Calculated properties

LaTe₃Zr in C2/m, (110)-oriented surface, 7.8 Å slab / GGA-PBEsol / workfunction 4.48 eV
FeSb₂ in Pnnm, (010)-oriented surface, 6.4 Å slab / GGA-PBEsol / workfunction 4.70 eV
Sc2ZrZn in P4/mmm, (110) surface, 9.0 Å film / optB88-vdW / workfunction 3.66 eV
Au₅Ba in P6/mmm, (101̄0)-oriented surface, 8.0 Å slab / rev-vdW-DF2 / workfunction 4.68 eV
Hf₄Mn in I4/m, (110)-oriented surface, 10.9 Å slab / LDA / workfunction 3.88 eV
Zr2TaRh in P4/mmm, (110) surface, 9.3 Å film / vdW-DF3-opt2 / workfunction 4.18 eV
PtNi2, (001) film, about 11 Å thick, with Co for the outermost Ni / r²SCAN / workfunction 5.07 eV
C₃Mo₂W₄ in Cm, (010)-oriented surface, 9.0 Å slab / GGA-PBEsol / workfunction 4.68 eV
Ag7Cu2 in R-3, (0001) surface, 13.6 Å film / HSE06 / workfunction 4.37 eV
CoGaMo in I4mm, (110)-oriented surface, 13.7 Å slab / GGA-PBEsol / workfunction 4.46 eV
N₄NbTa₂Zr in P4mm, (110)-oriented surface, 11.0 Å slab / TM / workfunction 2.75 eV
GaMg₄Sn in P4/mmm, (101)-oriented surface, 7.6 Å slab / GGA-PBEsol / workfunction 3.83 eV
Al₃CoNi₂Zr₃, (101̄0)-oriented film, film thickness ~12 Å, plane indexed on the ordered lattice / HSE06 / workfunction 3.72 eV
Cu₅NiPt₂ in R3m, (112̄0)-oriented surface, 5.3 Å slab / r²SCAN / workfunction 4.59 eV
C₃Si₂W in Imm2, (100)-oriented surface, 4.6 Å slab / r²SCAN / workfunction 4.67 eV
NbW in P4/nmm, (110)-oriented surface, 11.2 Å slab / r²SCAN / workfunction 3.85 eV
CaFeGe₂Mn in I4̄m2, (100)-oriented surface, 5.8 Å slab / GGA-PBEsol / workfunction 3.87 eV
Ba2AuCu in R3m, (11-20) surface, 9.1 Å film / r²SCAN / workfunction 2.51 eV
GeWZr in Pnma, (001)-oriented surface, 12.4 Å slab / vdW-DF3-opt1 / workfunction 4.37 eV
Nb₅Te₄ in I4/m, (110)-oriented surface, 21.8 Å slab / HSEsol / workfunction 3.98 eV
Mo₂Ti₃, (0001)-oriented film, roughly 9 Å in thickness, corresponding to a {111} face of the cubic parent / PBEsol+SOC / workfunction 3.77 eV
AgAu₂Ca₂In₃Y in Amm2, (010)-oriented surface, 13.5 Å slab / AM05 / workfunction 2.51 eV
CaCuIn₂ in Cmcm, (010)-oriented surface, 5.3 Å slab / BLYP (remark: doubtful) / workfunction 2.81 eV
Ag₈Au₂Zn, (001)-oriented film, around 12 Å in thickness, indices relative to the ordered structure's axes, outermost Ag exchanged for Cu / HSE06 / workfunction 4.40 eV
Sc₅SiTe₄ in I4/m, (100)-oriented surface, 18.2 Å slab / GGA-PBEsol / workfunction 3.34 eV
GaNiSc₂ in P4/mmm, (110)-oriented surface, 9.1 Å slab / HSE06 / workfunction 3.72 eV
Cr₇Nb₆ in R3̄m, (101̄1)-oriented surface, 12.5 Å slab / r²SCAN / workfunction 3.87 eV
CoCuNi₂ in P4/mmm, (110)-oriented surface, 3.5 Å slab / HSE12s (remark: doubtful: the run may have ended in a false, metastable or unconverged electronic or spin state) / workfunction 4.42 eV
In₄MnRh₅ in P4/mmm, (110)-oriented surface, 8.9 Å slab / r²SCAN / workfunction 4.59 eV
Rh₃Si in I4/mcm, (101)-oriented surface, 4.3 Å slab / HSE06 / workfunction 4.86 eV
Ag3ZnIn8 in Pm-3m, (111) surface, 11.3 Å film / r²SCAN / workfunction 4.08 eV
GaIr₂Zn in P4/mmm, (110)-oriented surface, 12.7 Å slab / HISS / workfunction 5.03 eV